Simulation summary

Crystal; Method; Remark; F_i migration barrier, [001] direction [eV]; F_i migration barrier, [3-50] direction [eV]
F diffusion along the Σ17 (530)[001] symmetric tilt grain boundary in bcc Mo; RPBE; the same calculation in r2SCAN missed its lab check; 0.68; 1.39